First-principles data

crystal & symmetry & case & method & remark & result \\
\hline
a single Mo adatom on Ru(0001) with Mn in a quarter of its top layer & - & - & GGA-PBEsol & the same calculation in r2SCAN+rVV10 missed its lab check on metal adatoms; the added element's arrangement is assumed & energy of adsorption from the free atom (negative for stable adsorption) -6.210 eV \\
2×1-reconstructed Si(100) with both atoms of each dimer terminated by one H apiece & - & reaction MoCp2H2 → MoH(C5H5)2* + H* (opening one of the surface's Si-Si bonds; MoCp2H2 = bis(cyclopentadienyl)dihydridomolybdenum), surface cell area 1.18 nm² & rev-vdW-DF2//r²SCAN+rVV10 & r2SCAN+rVV10 missed its lab check on barriers & activation energy from the adsorbed state 1.43 eV; E$_{TS}$ − E(separated reactants) 0.95 eV \\
COOH adsorbed on Mo/Si-terminated tetragonal MoSi2(110) & - & - & r²SCAN+rVV10//rev-vdW-DF2 & the same calculation in rev-vdW-DF2 missed its lab check & ΔE$_{form}$ with H$_2$O, CH$_4$ and H$_2$ gases as the energy reference 1.40 eV \\
Ir(111) clean surface & - & reaction Pt(MeCp)Me3 → C9H15Pt* + H* (dissociative adsorption), 1.02 nm² supercell & transition-state theory on r²SCAN+rVV10 & this method missed its lab check on barriers & log10(k/s⁻¹) from the adsorbed state at 100 °C 7.3; log10(k/s⁻¹) from the adsorbed state at 200 °C 8.5; log10(k/s⁻¹) from the adsorbed state at 300 °C 9.2; log10(k/s⁻¹) from the adsorbed state at 400 °C 9.8 \\
otherwise clean Si(001)-2×1, with one P atom just under the site & - & reaction SiH3* → SiH2* + H* (decomposition of an adsorbed fragment; the group's H moves to a surface Si atom that is three or more bonds from its site, and its Si atom bonds to a surface Si atom that is two bonds from its site) at the two atoms of one dimer (Si-SiH3 and Si-H), 2.36 nm² cell & transition-state theory on RPBE//r²SCAN+rVV10 & r2SCAN+rVV10 missed its lab check on barriers; a bare dimer is flat rather than buckled in some state; a lower path may exist; its electronic state is in doubt & log k (base 10, s⁻¹), 400 °C 5.2; log k (base 10, s⁻¹), 600 °C 6.9; log k (base 10, s⁻¹), 800 °C 8.0; log k (base 10, s⁻¹), 1000 °C 8.8 \\
hydrogen interstitial near the heterointerface of an amorphous Al$_2$O$_3$ film on amorphous InGaZn$_4$O$_7$ & - & host a-InGaZn$_4$O$_7$, depth from interface 2: 2.1 Å, bonded neighbors: 1 O at q = +1, 1 O at q = -1 & HSE06 hybrid DFT & one site in one model; shallow levels aren't counted & charge state stable throughout the band gap of amorphous InGaZn$_4$O$_7$ 1 e \\
gaseous NFCl2 & - & name: dichlorofluoroamine & ωB97X-D3(BJ) & - & R_N–F 1.393 Å; center-to-ligand N-Cl separation 1.736 Å; Cl–N–Cl interatomic angle 108 degrees; θ(Cl–N–F) 105 degrees \\
amorphous 1:1:2 indium-gallium-zinc oxide & - & In atom (neighbours O at 2.10, 2.11, 2.12, 2.14 and 2.36 Å; nearest metal Ga at 3.22 Å; 4.22 Å from the defect) at an O vacancy holding one H (charge 0; as H on metal; the missing O was bonded to 1 In, 1 Ga and 2 Zn; nearest metals In at 2.0 Å, In at 2.0 Å, Zn at 2.1 Å, Ga at 2.6 Å and Zn at 3.3 Å) & HSE06 on r²SCAN geometries & not checked against measurements; a learned potential made the glass; it may ionize in a larger cell; this method's Ga and In couplings were 30 to 70% too small in two measured radicals; the isotropic part lacks core polarization; this form is never the stable one in HSE06 & Fermi contact term for ¹¹⁵In 156 MHz; ¹¹⁵In hyperfine interaction along the principal axis of weakest coupling 154 MHz; principal ¹¹⁵In hyperfine coupling constant of intermediate magnitude 154 MHz; principal hyperfine parameter A$_{ii}$ of ¹¹⁵In (largest in magnitude) 160 MHz \\
isolated Ne⁰–Na⁰ atom pair & - & Na → Ne (at rest), vs. E$_{lab}$, classical scattering on the repulsive part of V(r), lowest state found & scalar-relativistic r²SCAN & not checked against measurements & nuclear stopping cross section at 214 eV 241 eV Å²; nuclear stopping cross section at 642 eV 336 eV Å²; nuclear stopping cross section at 2139 eV 466 eV Å²; nuclear stopping cross section at 6418 eV 550 eV Å² \\
bare ($\bar{1}$11) surface of monoclinic ZrO$_2$ & - & etch step NF3(g) → 2 F (each on 1 Zr) + F (on 2 Zr) + N (on 1 O), which forms NO, where the NO is held as a cation (NF3 breaking its N-F bond), 1.33 nm² supercell & r²SCAN+rVV10 & - & change in zero-point energy from the adsorbed state to the transition state -0.04 eV; difference in zero-point vibrational energy between the transition state and the separated reactants -0.01 eV; ZPE correction to E$_{ads}$ before reaction 0.04 eV; change in zero-point energy from the separated reactants to the product 0.01 eV \\
NbF$_3$⁺ + O + 2e⁻ channel in electron ionization of gaseous NbOF$_3$ & - & - & PBE0-D3(BJ)//ωB97X-D3(BJ) & not checked against measurements & thermochemical reaction threshold ΔE(0 K) 15.89 eV \\
Bi-doped SiGe (F-43m, 3.7×10²⁰ cm⁻³, 1.56% of Ge sites substituted) & - & ordered alloy, periodic dopants in charge state q = 0, undoped lattice parameters from r2SCAN, w/o SOC & TASK on r²SCAN geometries & not checked against measurements & spectral weight retained by the unfolded band at E$_F$ 67 %; Bi contribution to the band at the Fermi level 8.3 %; Fermi-surface band character from the original atom on the dopant site, before substitution 0.8 % \\
decomposition of adsorbed Al(CH$_3$CH(CH$_2$)CH$_3$)3Cl to adsorbed Al(CH$_3$CH(CH$_2$)CH$_3$)3 and an adsorbed Cl atom on the Al-terminated (001) surface of θ-CuAl$_2$ & - & - & harmonic transition-state theory on rev-vdW-DF2 & this method missed its lab check on barriers; no saddle was found on the path & log10 of the forward rate constant in s⁻¹ at 200 °C 8.5; log10 of the forward rate constant in s⁻¹ at 300 °C 9.6; log10 of the forward rate constant in s⁻¹ at 400 °C 10.3; log10 of the reverse rate constant in s⁻¹ at 300 °C, per site at unit coverages 9.6 \\
gas-phase reaction InH2(NEtMe) → InH2 + NEtMe & - & - & ωB97M(2)//PBE0-D3(BJ) & not checked against measurements & reaction enthalpy for bond cleavage at 298 K 274.4 kJ mol⁻¹ \\
Cr3Si-type Nb$_3$Pt & - & r2SCAN-relaxed structure & GGA-PBEsol & the lattice has imaginary phonons at 295 K in one or more functionals & ⟨v$_F$⟩ 2.12 ×10⁵ m/s \\
Ru-Al compound RuAl & Pm$\bar{3}$m, No. 221 & bound P–vacancy pair, with the vacancy on the Al site,, P coordination: 8 Ru + 6 Al & r2SCAN meta-GGA & rough, from a coarse k-mesh & Ω$_{rel}$ -3.0 Å3 \\
OH⁻ attack with Si–N bond breaking at the Si(NH$_2$)$_2$-NH site of a Si(NH$_2$)$_2$NH(SiH$_2$NH) ring cluster representing silicon nitride in aqueous medium & - & associative attack at 1 molar etchant, with 3 more water molecules included explicitly & LC-ωPBE-D3(BJ)/SMD//B3LYP-D4 & this method missed its lab check & relative Gibbs energy of the pre-reactive complex (25 °C, separated reactants as zero) 33.6 kJ mol⁻¹; ΔG‡(TS1) vs. separated reactants (Si–O formation + H transfer, 25 °C) 61.1 kJ mol⁻¹; ΔG of the adduct intermediate with respect to the separate reactants at 25 °C 13.2 kJ mol⁻¹; ΔG‡ of the second TS (Si–N scission with H transfer, 25 °C) measured from the separated reactants 18.4 kJ mol⁻¹; ΔG of the product complex vs. separated reactants (25 °C) -79.5 kJ mol⁻¹ \\
organosilicate glass (SiCOH) with two methyl groups to three Si (modelled as Si27C18O45H54) & - & reaction Si-O + H2 → Si-H + H-O of one molecule with one Si-O bond, at one 1.64 Å bond picked for a low transition state, with the attacked Si bonded to 3 O and 1 C, and the leaving O to 2 Si at an angle of 127° to the bond & PBE0-D3(BJ) on r²SCAN+rVV10 geometries & barely checked against measurements; the glass is a bond-switching model; probably about 0.2 eV too low, to judge by coupled cluster on molecules & transition-state energy relative to the gas-phase molecule and pristine glass 2.38 eV; barrier height from the molecule's lowest-energy configuration adjacent to the bond 2.37 eV \\
gaseous SiH3OCH(CH2N(CH3)2)(CH3) & - & 10 Pa in 100 Pa of N2 & unimolecular rate theory on r²SCAN-D4//PBE0-D3(BJ) & the same calculation in ωB97M-V missed its lab check on main-group rates; faster routes may be missing & log10 of the upper limit to the total single-step unimolecular decomposition rate in s⁻¹ at 100 °C -19.6; log10 of the upper limit to the total single-step unimolecular decomposition rate in s⁻¹ at 200 °C -11.0; log10 of the upper limit to the total single-step unimolecular decomposition rate in s⁻¹ at 300 °C -5.3; log10 of the upper limit to the total single-step unimolecular decomposition rate in s⁻¹ at 400 °C -1.2; temperature at which the upper bound on the total single-step unimolecular decomposition rate constant reaches 0.01 s⁻¹ 380 °C \\
H atom loss from gaseous S(O)H to form SO & - & - & CCSD(T)//ωB97X-D3(BJ) & not checked against measurements & 0 K bond dissociation energy 2.45 eV \\
γ-InSe & R3m, No. 160 & tungsten in an interstitial position (W$_{\mathrm{i}}$) & r²SCAN+rVV10 with HSE06 band edges & a lower state may be missing; spin-orbit coupling matters here, and is left out; less sure for a partly filled d or f shell; an unsure finite-size correction & (+3/0) defect level above the top of the valence band 0.56 eV; (+3/0) defect level below the bottom of the conduction band 0.60 eV \\
gas-phase dissociative ionization e⁻ + EtNH2 → C2H5⁺ + NH2 + 2 e⁻ & - & parent molecule: ethylamine & r²SCAN-D4//ωB97X-D3(BJ) & - & thermochemical reaction threshold ΔE(0 K) 11.52 eV \\
In-terminated InP(001) capped with HfO$_2$ & - & mean line of the regular O atoms inside the amorphous HfO2 in a stack & PBEsol on HSE06 geometries & one small model of the interface & standard deviation of the initial-state O 1s core-level shift across atoms 0.31 eV \\
ZrO$_2$ in the tetragonal P42/nmc phase with 6.25% cerium substitution on the cation sublattice & - & +2% biaxial strain relative to the polar phase's (001) plane, lowest-energy orientation for this phase, one Zr$_{30}$Ce$_2$O$_{64}$ SQS cell & GGA-PBEsol & the same calculation in r2SCAN+rVV10 missed its lab check; the tetragonal cell is distorted, and is tetragonal only on average & orientationally averaged static dielectric constant, clamped cell 20.3; strain-clamped static relative permittivity normal to the film, fourfold axis perpendicular to the film normal 22.0; smallest eigenvalue of the static ε$_r$ tensor at zero strain change 16.4; middle eigenvalue of the static dielectric tensor at fixed strain 21.7; maximum principal value of the clamped static dielectric tensor (constant strain) 22.6 \\